Computed values

| compound | space group | system | theory | remark | result |
|---|---|---|---|---|---|
| 5-layer MoS2 film, AbA–CaC–BcB–CbC–BcB stacked from the bottom | - | anion positions in capital letters, lowest atomic plane first | rev-vdW-DF2 | not checked against measurements; this method probably binds layers somewhat too strongly | interlayer binding energy (per interface) 22.71 meV/Å² |
| 4H-SiC | P63mc | Cl on C's site next to Ti on Si's site, 4H polytype, charge +3, on the C site with 4 Si at 1.89 Å and the Si site with 4 C at 1.88 to 1.89 Å, atom: Ti with 4 C at 1.96 to 2.18 Å, 1 Cl at 2.53 Å and 3 Si at 2.59 Å, part of the defect | HSE06 ΔSCF on r²SCAN geometries | such values missed their lab check, which had only other elements | core-level Ti 2p binding-energy shift (relative to Ti on Si's site at charge 0) 1.05 eV |
| β-Si3N4(10-10) with a mixed termination of 4.5 NH2 nm⁻² and 4.5 NH nm⁻² | - | etch step (*N)Si(OH)3 + H2O(g) → *NH + Si(OH)4(g) (H2O breaking the last Si-N back bond; once the site has reacted with 2 H2O; the site also has a dative bond to *NH2), simulation cell of 1.32 nm² | r²SCAN+rVV10 | - | change in the cell's outward dipole (after the step, with any gaseous product gone, from the surface before the step) 0.17 e Å |
| BSG dielectric containing four boron atoms per 15 silicon atoms (represented by Si30B8O72) | - | reaction Si-O + HCl → Si-Cl + H-O of one molecule with one Si-O bond, single typical site: bond length 1.62 Å, Si under attack with 4 O neighbors, departing O with 2 Si neighbors and a bond angle of 151° | r²SCAN on r²SCAN+rVV10 geometries | the same calculation in r2SCAN+rVV10 missed its lab check on reaction energies; the glass is a bond-switching model | reaction energy (from the free gas and the empty glass, negative if favourable) 1.42 eV |
| In-Ga-O in the amorphous phase (In:Ga at. ratio 1:2) | - | O atom (bonded to 3 Ga; 2.90 Å from the defect) at an O vacancy holding one H (charge -1; as H on metal; the missing O was bonded to 1 In and 2 Ga; nearest metals Ga at 1.8 Å, In at 2.1 Å, Ga at 2.4 Å, In at 3.0 Å and Ga at 3.6 Å) | DFT-r2SCAN | not checked against measurements; a learned potential made the glass; it may ionize in a larger cell; metals trap two of the electrons, and in HSE06 such forms are almost never as stable as charge +1; without the cell's charged background, about 0.2 eV higher per unit of positive charge; with the core hole its sign may differ | initial-state O 1s binding-energy shift (relative to its element's mean in the defect-free film) -0.19 eV; initial-state O 1s binding-energy shift (relative to the same atom without the defect) -0.25 eV |
| HfO2 | P4_2/nmc, no. 137 | cleavage along the (100) plane, tetragonal phase, slab split between planes separated by 1.79 Å, each face exposing both Hf and O | DFT-r2SCAN | - | traction (at a rigid opening of 0.15 Å) 22.8 GPa; traction (at a rigid opening of 0.3 Å) 33.3 GPa; traction (at a rigid opening of 0.45 Å) 36.4 GPa; traction (at a rigid opening of 0.6 Å) 35.5 GPa; traction (at a rigid opening of 0.8 Å) 31.3 GPa; traction (at a rigid opening of 1.05 Å) 24.7 GPa |
| otherwise bromine-terminated Si(001) 2x1 surface | - | reaction BH3(g) → BH2* + H* (dissociative adsorption) at the two atoms of one dimer (bare Si and bare Si), A = 2.36 nm² per surface cell | r²SCAN+rVV10 | this method missed its lab check on barriers; a higher saddle may lie on the way; the saddle covers only a later part of the step; the saddle covers only part of the step | reverse barrier 0.05 eV |
| CHF3 on unpassivated MgO(100) | - | adsorbed without dissociation, 0.71/nm² | HSE06-D3//r²SCAN+rVV10 | not checked against measurements | adsorption energy (negative if bound) -0.33 eV |